gaseous C2H3Cl, name: chloroethylene; binary-encounter-Bethe (BEB) theory on G0W0 levels//ωB97X-D3(BJ) (remark: not checked against measurements); electron-impact TICS at 12 eV: 0.271 Å²; electron-impact TICS at 15 eV: 1.17 Å²; electron-impact TICS at 20 eV: 3.05 Å²; electron-impact TICS at 30 eV: 5.83 Å²; electron-impact TICS at 50 eV: 8.06 Å²; electron-impact TICS at 70 eV: 8.47 Å²
antimonselite (Sb2Se3), S_Se, Wyckoff 4c, CN = 3 (Sb), d_avg = 2.76 Å; r²SCAN+rVV10 with HSE06 band edges (remark: a charge may not be stable); ε(2+/0) − Ev: 0.03 eV; Ec − ε(2+/0): 1.39 eV
oxidative addition (OA) saddle point of the gas-phase reaction IrH(PF3)3 + NH3 → IrH2(NH2)(PF3)3, along the singlet reaction coordinate; ωB97X-D3(BJ); d(N–H) of the breaking bond: 1.47 angstrom; Mayer bond order for the N-H bond being cleaved: 0.28; forming Ir–N bond length: 2.17 angstrom; Mayer bond order of the forming Ir-N bond: 0.62; forming Ir–H bond length: 1.65 angstrom; Mayer bond order of the forming Ir-H bond: 0.57
individual Fe atom on a free-standing 1H-WSe2 monolayer in which O occupies one Se site of the upper Se plane, adsorbed from above, 81-atom sheet supercell; r²SCAN+rVV10; highest occupied level relative to vacuum on the atom side: -4.25 eV; absolute LUMO level on the vacuum scale, atom side: -3.73 eV